* La2FeAlC (space group P4/mmm): DFT-PBEsol density of states within about 0.4 eV of the Fermi level 0.710 states/eV per atom, spin polarisation near the Fermi level -1.24 %, shear modulus (Hill average) 41.10 GPa, Young's modulus (Hill average) 106.8 GPa, elastic constant C11 169.3 GPa, elastic constant C12 28.79 GPa
* Mg₂La₂Sb₂N (space group I4/mmm), Laᵢ⁰, cell size N_atoms = 35: DFT (r2SCAN) density of states within about 0.4 eV of the Fermi level 0.389 states/eV per atom
* ZrSnTe3S, sheet: DFT (LDA) density of states within about 0.4 eV of the Fermi level 0.316 states/eV per atom
* LaAu4Ga3 (space group P4/mmm), Al substituting for Ga (5-fold site), 1 in 12: hybrid DFT (HSE06) density of states within about 0.4 eV of the Fermi level 0.372 states/eV per atom
* WMnRu₂ (space group Fm3̄m), Nb_W, 1 out of 8: DFT (r2SCAN) density of states within about 0.4 eV of the Fermi level 0.383 states/eV per atom, spin polarisation near the Fermi level 43.93 %, net spin moment of the cell 37.59 μB, largest spin moment on one atom 3.844 μB
* Ir₅Co₉ (space group P3m1): HSE12s (remark: doubtful: the cell isn't fully relaxed) density of states within about 0.4 eV of the Fermi level 0.291 states/eV per atom, spin polarisation near the Fermi level 2.70 %, largest spin moment on one atom 2.583 μB
* MnWN₂ (space group P6₃/mmc), Va_W⁰, cell size N_atoms = 32: hybrid DFT (HSE06) density of states within about 0.4 eV of the Fermi level 0.167 states/eV per atom, spin polarisation near the Fermi level 86.21 %, largest spin moment on one atom 3.773 μB
* HfTa₂Nb₂C₅ (space group R3̄m), Va_Nb⁰, cell size N_atoms = 40: r²SCAN+SOC density of states within about 0.4 eV of the Fermi level 0.269 states/eV per atom
* La₆RhCo (space group R3̄): BLYP density of states within about 0.4 eV of the Fermi level 1.270 states/eV per atom
* D019 Ti3In (space group P63/mmc): hybrid DFT (HSE06) density of states within about 0.4 eV of the Fermi level 0.671 states/eV per atom
* 4H-niobium diselenide (space group P6̄m2), Te_Se (site 1 of 4), with 12.5% tellurium: MN15-L density of states within about 0.4 eV of the Fermi level 0.743 states/eV per atom
* AgCu₉ (space group P4/m): DFT-PBEsol density of states within about 0.4 eV of the Fermi level 0.279 states/eV per atom
* Mg₆Ir₂Ag (space group P3̄m1): hybrid DFT (HSE06) density of states within about 0.4 eV of the Fermi level 0.332 states/eV per atom
* Nb2Fe3Co (space group P63/mmc), Al substituting for Fe, 1 in 18: DFT-PBEsol density of states within about 0.4 eV of the Fermi level 1.293 states/eV per atom, spin polarisation near the Fermi level 4.04 %, net spin moment of the cell 12.92 μB, largest spin moment on one atom 1.138 μB
* MoSiC₂ (space group R3m), Siᵢ⁰, cell size N_atoms = 28: DFT (LDA) (remark: doubtful: the average over energy may be far from the value at the Fermi level itself, and can even change the other way) density of states within about 0.4 eV of the Fermi level 0.449 states/eV per atom
* ordered Sn₀.₁₈₇₅Si₀.₃₁₂₅Ge₀.₅ (space group Pm), Al_Si (site 3 of 5), 1 out of 10: DFT-PBEsol density of states within about 0.4 eV of the Fermi level 0.130 states/eV per atom